Simulation summary

Task: estimate the r²SCAN result for Ta2Nb2N5 [Cm].
Answer: formation energy -1.30 eV per atom

Task: estimate the BEEF-vdW result for Hf12Co3Pt [Fm-3].
Answer: formation energy -0.07 eV per atom

Task: estimate the HSE06 result for LiCuGa2Se4 [I-42m].
Answer: formation energy -0.83 eV per atom

Task: estimate the SOGGA result for Ba4Mo2S5O3 [C2/m] (remark: doubtful: it includes the strain energy of another functional's geometry).
Answer: formation energy -1.84 eV per atom

Task: estimate the r²SCAN result for HfTi2Co2Li3 [Ama2].
Answer: formation energy 0.04 eV per atom

Q: What does PET-OMAD-S (machine-learned potential) give for TaNbI6Br2 [C2] (remark: doubtful: it includes the strain energy of another functional's geometry)?
A: The formation energy is -0.73 eV per atom.

Q: What does r²SCAN give for HfZr7N4 [P3m1]?
A: The formation energy is -1.35 eV per atom.

Task: estimate the HSE06 result for Ti4IrRh [P4/mmm] (remark: doubtful: it includes the strain energy of another functional's geometry).
Answer: formation energy -0.81 eV per atom

Task: estimate the BLYP result for BaTiH4 [R-3m] (remark: doubtful: it includes the strain energy of another functional's geometry).
Answer: formation energy -0.29 eV per atom

Task: estimate the PBEsol result for CoNi3Cu4 [Fmm2].
Answer: formation energy 0.10 eV per atom

Q: What does r2SCAN+D3(BJ) give for ScTi4In5 [P4/mmm]?
A: The formation energy is -0.33 eV per atom.

Q: What does MS-PBEl give for RuNi2Cu2Al5 [P4/mmm] (remark: doubtful: it includes the strain energy of another functional's geometry)?
A: The formation energy is -0.56 eV per atom.

Task: estimate the r²SCAN result for Y4Ir3Au [P4/mmm].
Answer: formation energy -0.91 eV per atom

Q: What does rev-vdW-DF2 give for a two-dimensional structure of LiCdI3 [C2/m] (thickness 1 layer)?
A: The formation energy is -1.04 eV per atom.

Q: What does OFR2 give for YGaGe [P3m1] (remark: doubtful: it includes the strain energy of another functional's geometry)?
A: The formation energy is -0.71 eV per atom.

Q: What does LDA give for K3ScF6 [C2/m] (remark: doubtful: it includes the strain energy of another functional's geometry)?
A: The formation energy is -3.65 eV per atom.

Task: estimate the HSE06 result for Cd5ZnS5Te [Cm].
Answer: formation energy -0.75 eV per atom

Q: What does SevenNet-0 (machine-learned potential) give for Mn4CoCu3Zn8 [Fmmm] (remark: doubtful: it relaxed to a cell whose proportions differ from the given one's by over 8%)?
A: The formation energy is 0.02 eV per atom.

Task: estimate the MACE-MPA-0 (machine-learned potential) result for Bi4SiGeO10 [Cm].
Answer: formation energy -1.81 eV per atom

Experiment gives Al2Si2O7 (metakaolinite) a formation enthalpy of -792.7 kcal/mol (298 K).
Q: What does LDA give for Al2Si2O7 [C2/m]?
A: The formation energy is -3.24 eV per atom.

Task: estimate the HSE06 result for Sc3P2 [Pnma] (remark: doubtful: it includes the strain energy of another functional's geometry).
Answer: formation energy -1.43 eV per atom

Task: estimate the r²SCAN result for Hf2NbGe2 [P4/mbm].
Answer: formation energy -0.74 eV per atom

Task: estimate the PET-OMat-S (machine-learned potential) result for CaLi4AsP [P2/m].
Answer: formation energy -0.86 eV per atom

Q: What does r²SCAN give for YPdZn [P-62m]?
A: The formation energy is -0.77 eV per atom.